Simulation summary

Q: What does PBEsol give for the band of the O-H stretch of hydrogen-bonded OH bonded to Si (the lower in wavenumber of 2 such; one mode per cell) at the reacting site after the step O-SiHCl2* + H2O → O-SiHCl(OH)* + HCl (earlier: SiHCl3 binds at O-H and loses Cl as HCl) on amorphous SiO<sub>2</sub> with 4.1 OH/nm² (1.5 nm² cell) (remark: not checked against measurements; one small patch, and a learned potential made the glass; the product may have lower forms)?
A: The IR intensity per cell with the field normal to the surface is 18 km/mol.

Task: estimate the RPBE result for a solute H atom at the coincidence boundary between the (0001) faces of Ru and Ti (one solute atom per 1.01 nm², matched at 16:13 surface cells, rotated by 13.9°, Ti strained by 2.2% and 2.2%) (remark: the same calculation in r2SCAN missed its lab check; an idealized interface, with no sites tried inside the Ti; the conductor would break within itself first).
Answer: effect of solute on work of separation, per solute atom, Rice-Wang (positive = cohesion-enhancing, negative = embrittling), Ti-side fracture surface carrying the solute -0.43 eV

Q: What does LAK on r2SCAN geometries give for an In atom (bonded to 5 O; to 6 O without the defect; 2.50 Å from the defect) at an O vacancy holding one H (charge +1; as H on metal; the missing O was bonded to 2 In and 1 Ga; nearest metals Ga at 1.9 Å, In at 2.1 Å, In at 2.5 Å, Ga at 3.5 Å and In at 3.5 Å) in amorphous InGaZnO4 (cooled at 270 K/ps) (remark: such values missed their lab check, which had only other elements; a learned potential made the glass)?
A: The ¹¹⁵In NMR quadrupolar coupling parameter C_Q is 279 MHz.

Task: estimate the r2SCAN+rVV10 result for the reaction triazole → C2H2N3* + H* (by N-H scission; triazole = 1,2,4-triazole) on amorphous HfO<sub>2</sub> with 6.7 OH/nm² (1.19 nm² cell) (remark: one patch of a glass that a learned potential made).
Answer: length of the new H-O bond in the product 1.02 Å and length of the new N-Hf bond in the product 2.36 Å

Q: What does r2SCAN+rVV10 give for Ca_Ga substitutional defect at the 180° DW on (10-10) in wz-GaN (the zigzag inversion boundary IDB*, charge -1, one defect per 99 Å² of wall, wall moving held flat) (remark: not checked against measurements; uncorrected for its images' field, which can attract the wall)?
A: The barrier to the wall stepping through the defect in the more favorable direction is 3.375 eV, the barrier to the wall stepping through the defect in the less favorable direction is 3.771 eV, the E<sub>a</sub> for domain-wall motion past the defect (overall, easy direction) is 3.738 eV and the overall migration barrier of the domain wall past the defect in the harder direction is 3.771 eV.

Task: estimate the optB88-vdW//r2SCAN+rVV10 result for the reaction HfCl4 → HfCl3* + Cl* at a full inhibitor layer of pivalic acid (bound by tBuCOOH → C5H9O2* + ½ H2; 3.8 per nm²) on clean Ru(0001) (1.57 nm² cell) (remark: not checked against measurements; the top may be a constrained point on the way into the layer).
Answer: transition-state energy relative to the separated reactants -0.31 eV and shift of the transition-state energy by the inhibitor, inhibited less uninhibited surface, each at its best site 1.93 eV

Task: estimate the BEEF-vdW on rescaled rev-vdW-DF2 geometries result for inward migration of H at the ScSi(010) surface with Sc termination (axes c < a < b, 1.7 H atoms/nm², from its most stable site on the surface to that up to 2.15 Å deep) (remark: not checked against measurements).
Answer: effective barrier for the overall process, ZPE not included 1.47 eV

Task: estimate the DD-PBE0 on HSE06 geometries result for the complex formed by Zn on a lattice site and Zn on a lattice site in diamond cubic Si (space group No. 227) (charge 0, spin 1, about D3d symmetry, nucleus: Si with 4 Si at 2.36 Å, 3.83 Å from the atom with the most spin, mean of 6 alike) (remark: the ground state is unsure; probably depends on the cell's size).
Answer: integrated spin magnetization in the atom's Voronoi volume 0.014 electrons

Q: What does PBEsol (partly with r2SCAN force constants) + T-matrix and Boltzmann transport give for substitutional Mn on the Mg site in magnesium oxide (MgO) (space group No. 225) (charge +2, 3 unpaired electrons, no free-carrier scattering, 1e20 defects/cm³) (remark: the same calculation in r2SCAN missed its lab check on dopants that give free carriers; the defect's scattering is probably a little low; leaves out scattering by the defect's spin or reorientation)?
A: The κ<sub>L</sub> at 200 K is 66.6 W/m·K, the κ<sub>L</sub> at 400 K is 33.3 W/m·K and the κ<sub>L</sub> at 600 K is 21.7 W/m·K.

Q: What does ωB97M-V//ωB97X-D3(BJ) give for the gas-phase dissociation ZrEt⁻ → Zr⁻ + C2H5 (remark: not checked against measurements; an atom's spin-orbit lowering may be too small)?
A: The dissociation energy (T = 0 K) is 2.65 eV.

Q: What does r2SCAN give for Ag on W's site at the coherent twin boundary on (112) in W (space group Im-3m) (remark: not checked against measurements)?
A: The ΔE<sub>seg</sub> (site adjacent to the fault plane, nearest position, negative = segregation favored) is -0.282 eV and the segregation energy at the lowest-energy site near the fault (negative = bound) is -0.621 eV.

Task: estimate the r2SCAN+rVV10 result for Sc-substituted GaN in the layered hexagonal phase, kept flat, with Sc at 33.3% cation-site occupancy (clamped to the wurtzite phase's (0001) plane at -1% biaxial strain, one quasi-random Ga32Sc16N48 cell) (remark: not checked against measurements).
Answer: lattice parameter a 3.266 Å and unit-cell dimension along the c axis 4.921 Å

Task: estimate the r2SCAN ΔSCF result for an O atom (of a hydroxyl; neighbours Zn at 2.08 Å (which has 4 O), In at 2.17 Å (5 O), In at 2.31 Å (5 O); H at 1.009 Å; 1.01 Å from the defect) at interstitial H (charge +1; as a hydroxyl; nearest metals Zn at 2.4 Å, In at 2.5 Å, In at 2.6 Å, In at 2.7 Å and In at 2.7 Å) in amorphous multicomponent oxide with In, Ga and Zn cations in a mole ratio of 4:1:1 (remark: a learned potential made the glass; without the cell's charged background, about 0.2 eV higher per unit of positive charge).
Answer: O 1s core-level shift (CLS) from the mean O binding energy in the pristine film 1.20 eV

Task: estimate the transition-state theory on rev-vdW-DF2//r2SCAN+rVV10 result for bis(cyclopentadienyl)ruthenium adsorbed on a full inhibitor layer of acetic acid (bound by AcOH + NH2* → C2H3O2* + NH3; 4.3 per nm²) on amorphous Si3N4 with 4.3 NH2 and 4.3 NH per nm² (1.16 nm² cell) (remark: not checked against measurements; one patch of a glass that a learned potential made; the slab has a lower form; with estimated vibrations).
Answer: Arrhenius activation energy of molecular desorption at 250 °C 0.56 eV, log10 of the rate coefficient for molecular desorption in s⁻¹ at 150 °C 9.6, log10 of the rate coefficient for molecular desorption in s⁻¹ at 250 °C 10.9 and log10 of the rate coefficient for molecular desorption in s⁻¹ at 350 °C 11.8

Task: estimate the RPBE//rev-vdW-DF2 result for the step H<sub>2</sub>* + I* → HI* + H* on the (111) facet of Cu (remark: probably too high; only an estimate, as no saddle converged).
Answer: energy barrier measured from the isolated adsorbed reactants 1.27 eV

Task: estimate the ωB97M(2)//PBE0-D3(BJ) result for the gas-phase reaction [ZnCl(SMe)]2 → 2 ZnCl(SMe) (remark: not checked against measurements).
Answer: dissociation enthalpy at 298 K 131.2 kJ mol⁻¹

Task: estimate the r2SCAN+rVV10 with HSE06 band edges result for substitutional F on the Se site in orthorhombic GeSe (remark: this method missed its lab check).
Answer: maximum stable charge state 1 e and minimum stable charge state -1 e